r2SCAN run on In-Ga-Zn oxide (amorphous, 1:4:1 metal atomic ratio), In atom (bonded to 4 O and 1 H; to 6 O without the defect; 1.95 Å from the defect) at an O vacancy holding one H (charge +1; as H on metal; the missing O was bonded to 1 In, 1 Ga and 1 Zn; nearest metals Ga at 1.9 Å, In at 2.2 Å, Zn at 2.2 Å, Ga at 3.4 Å and Ga at 3.6 Å) (remark: such values missed their lab check, which had only other elements; a learned potential made the glass) finished: ¹¹⁵In quadrupolar coupling constant C_Q = -202 MHz, electric-field-gradient (EFG) asymmetry η = 0.58
HSE06 on r²SCAN geometries run on amorphous In-Zn oxide (In:Zn = 1:1), In atom (bonded to 5 O and 1 H; to 6 O without the defect; 2.31 Å from the defect) at an O vacancy holding two H (charge +2; as one H on metal and a hydroxyl; the missing O was bonded to 3 In and 1 Zn; nearest metals Zn at 1.8 Å, In at 2.2 Å, In at 2.3 Å, In at 2.8 Å and In at 3.0 Å) (remark: such values missed their lab check, which had only other elements; a learned potential made the glass) finished: ¹¹⁵In quadrupolar coupling constant C_Q = 73 MHz